Simulation summary

| Compound | Case | Functional | Remark | Result |
|---|---|---|---|---|
| reaction Ru(cod)(CO)3* → Ru(CO)3* + cod* on Ru(0001) precovered with 10.1 H per nm² | 1.59 nm² cell, cod: 1,5-cyclooctadiene | harmonic transition-state theory on optB88-vdW//rev-vdW-DF2 | the same calculation in rev-vdW-DF2 missed its lab check on clean surfaces' barriers; a bond is so stretched that an adsorbate may be little more than its pieces; a ligand is bound by another atom than usual; the search may have missed a lower arrangement of the layer; only an estimate, as no saddle converged; may be too fast, as any rise to the separated fragments isn't counted | log10 of the forward rate constant in s⁻¹ (200 °C) -12.0; log10 of the forward rate constant in s⁻¹ (300 °C) -7.4; log10 of the forward rate constant in s⁻¹ (400 °C) -4.1 |
| the reaction Mo(N(CH3)2)4* → Mo(CH3NCH2)(N(CH3)2)3* + H* on Mo(321) precovered with 10.8 H per nm² | 1.67 nm² cell | harmonic transition-state theory on RPBE//rev-vdW-DF2 | the barrier may be too low, as DFT didn't follow the whole path; may be too fast, as any rise to the separated fragments isn't counted; the reactant is unbound in this method, so this means little | log10 of the forward rate constant in s⁻¹ (200 °C) 6.4; log10 of the forward rate constant in s⁻¹ (300 °C) 7.4; log10 of the forward rate constant in s⁻¹ (400 °C) 8.2 |
| scission of surface-bound CHCCCHCCO into surface-bound CHCCCHC and CO on Ir(100) | - | harmonic transition-state theory on optB88-vdW//rev-vdW-DF2 | the same calculation in rev-vdW-DF2 missed its lab check on barriers | log10 of the forward rate constant in s⁻¹ (200 °C) 7.8; log10 of the forward rate constant in s⁻¹ (300 °C) 8.8; log10 of the forward rate constant in s⁻¹ (400 °C) 9.6; log10 of the backward rate constant in s⁻¹ (300 °C, per site at unit coverages) 4.3 |
| reaction Ni(EtCp)2* → Ni(EtCp)* + (EtCp)* on Al/Ni-terminated NiAl(110) precovered with 12.2 Al per nm² | lateral cell area: 1.64 nm² | harmonic transition-state theory on RPBE//rev-vdW-DF2 | DFT didn't follow the whole path; may be too fast, as any rise to the separated fragments isn't counted | log10 of the forward rate constant in s⁻¹ (200 °C) 3.0; log10 of the forward rate constant in s⁻¹ (300 °C) 4.7; log10 of the forward rate constant in s⁻¹ (400 °C) 5.9; log10 of the reaction probability per collision from the gas (300 °C) -14.7 |
| step SiBr3CH3* → SiBr3* + CH3* on the (131) surface of C54-TiSi2 (a < b < c) with Si/Ti termination | - | harmonic transition-state theory on rev-vdW-DF2 | this method missed its lab check on barriers; only an estimate, as no saddle converged; further bonds break past the saddle | log10 of the forward rate constant in s⁻¹ (200 °C) 7.2; log10 of the forward rate constant in s⁻¹ (300 °C) 8.1; log10 of the forward rate constant in s⁻¹ (400 °C) 8.7; log10 of the backward rate constant in s⁻¹ (300 °C, per site at unit coverages) -2.5; log10 of the reaction probability per collision from the gas (300 °C) 0.0 |
| the reaction HCOOH* + Cl* → HCOO* + HCl* on Rh(100) | - | harmonic transition-state theory on r2SCAN+rVV10//rev-vdW-DF2 | the same calculation in rev-vdW-DF2 missed its lab check on barriers; freeing the products takes more than this barrier; probably too high; no saddle, and the path may rise further; a reactant or product has no intact minimum | log10 of the forward rate constant in s⁻¹ (200 °C, per site at unit coverages) 2.5; log10 of the forward rate constant in s⁻¹ (300 °C, per site at unit coverages) 4.5; log10 of the forward rate constant in s⁻¹ (400 °C, per site at unit coverages) 5.9 |
| dissociation step SiI2OH(a) → SiI2(a) + OH(a) on the Si-terminated (10-11) slab of hexagonal MoSi2 | - | harmonic transition-state theory on rev-vdW-DF2 | this method missed its lab check on barriers | log10 of the forward rate constant in s⁻¹ (200 °C) 11.7; log10 of the forward rate constant in s⁻¹ (300 °C) 12.0; log10 of the forward rate constant in s⁻¹ (400 °C) 12.1 |
| dissociation step *CH2CCHC(CH)O → *CH2CCHCO + *CH on the (110) facet of RuAl terminated by both Al and Ru | - | harmonic transition-state theory on RPBE//rev-vdW-DF2 | - | log10 of the forward rate constant in s⁻¹ (200 °C) 8.3; log10 of the forward rate constant in s⁻¹ (300 °C) 9.1; log10 of the forward rate constant in s⁻¹ (400 °C) 9.8; log10 of the backward rate constant in s⁻¹ (300 °C, per site at unit coverages) 4.3 |
| dissociation of adsorbed CH2CHCH2 into adsorbed CH2CHCH and H on Pt(111) | - | harmonic transition-state theory on RPBE//rev-vdW-DF2 | - | log10 of the forward rate constant in s⁻¹ (200 °C) 3.8; log10 of the forward rate constant in s⁻¹ (300 °C) 5.4; log10 of the forward rate constant in s⁻¹ (400 °C) 6.6; log10 of the backward rate constant in s⁻¹ (300 °C, per site at unit coverages) 6.4 |
| reaction Cu(cyclo[CCHCHCHCH])* → Cu* + cyclo[CCHCHCHCH]* on Al/Cu-terminated θ-CuAl2(101) | - | harmonic transition-state theory on r2SCAN+rVV10//rev-vdW-DF2 | the same calculation in rev-vdW-DF2 missed its lab check on barriers | log10 of the forward rate constant in s⁻¹ (200 °C) 5.8; log10 of the forward rate constant in s⁻¹ (300 °C) 7.1; log10 of the forward rate constant in s⁻¹ (400 °C) 7.9; log10 of the backward rate constant in s⁻¹ (300 °C, per site at unit coverages) 6.4 |
| the reaction dmap* → CH3N(CH3)CH2C(CH3)O* + H* on Al-terminated Ni2Al3(10-11) | dmap: 1-dimethylamino-2-propoxide | harmonic transition-state theory on RPBE//rev-vdW-DF2 | the barrier may be too low, as DFT didn't follow the whole path | log10 of the forward rate constant in s⁻¹ (200 °C) -1.8; log10 of the forward rate constant in s⁻¹ (300 °C) 0.9; log10 of the forward rate constant in s⁻¹ (400 °C) 2.8; log10 of the backward rate constant in s⁻¹ (300 °C, per site at unit coverages) 0.2 |